[PBE0-D3(BJ)] gas-phase reaction Se(OH)2 → Se(OH) + OH: r(Se-O), leaving ligand, reactant geometry = 1.783 Å, total WMBO to the leaving ligand = 0.90, compliance-based force constant of the bond that breaks = 369 N/m, QTAIM charge of the leaving ligand in the reactant = -0.49 e, vertical electronic dissociation energy (unrelaxed fragments) = 294 kJ mol⁻¹
[PBE0-D3(BJ)] gas-phase reaction SeCl(OtBu) → SeCl + OtBu: r(Se-O), leaving ligand, reactant geometry = 1.760 Å, total WMBO to the leaving ligand = 0.94, compliance-based force constant of the bond that breaks = 372 N/m, QTAIM charge of the leaving ligand in the reactant = -0.44 e, vertical electronic dissociation energy (unrelaxed fragments) = 256 kJ mol⁻¹